Simulation summary

Task: estimate the MACE-MPA-0 (machine-learned potential) result for Sr2GeO2S2 (C2/m, no. 12).
Answer: K0 63 GPa

Task: estimate the rVV10 result for VSn2S6 (R-3, no. 148).
Answer: K0 41 GPa